Simulation summary

| formula | system | method | shortest In-Ru distance from the solute [Å] | Bader charge of the In solute [e] | Voronoi volume of the In solute [Å³] |
|---|---|---|---|---|---|
| hcp-Ru STGB (20-21)[1-210] with In solute | ground-state solute position, one solute per 0.72 nm² of boundary | r2SCAN | 2.74 | 0.58 | 15.7 |